We ran r²SCAN on TiRu2Ni (P4/mmm) and found that its calculated band gap is 0.00 eV.

We ran HSE06 on Co2NiAl (P4/mmm) and found that its calculated band gap is 0.00 eV.

When GeS2 (I-42d, no. 122) is calculated with HSE06, the calculated band gap is 3.78 eV. Experiment gives GeS2 (phase not stated) a band gap of 3.4 eV.

When AlAgCl3Br (P1, no. 1) (with the lattice vectors of AgGaCl3Br) is calculated with r²SCAN+D3(BJ)-ATM, the calculated band gap is 4.04 eV.

When Ga3InP3Sb (Pm, no. 6) is calculated with PBEsol+D3(BJ), the calculated band gap is 0.00 eV.

We ran r²SCAN on MnFe2Al3 (Cmmm) and found that its calculated band gap is 0.00 eV.

When SnAuAg (I4mm, no. 107) is calculated with HISS, the calculated band gap is 0.00 eV.

We ran PBEsol+DMFT on PdTe3Se2 (P2/m) and found that its calculated band gap is 0.00 eV.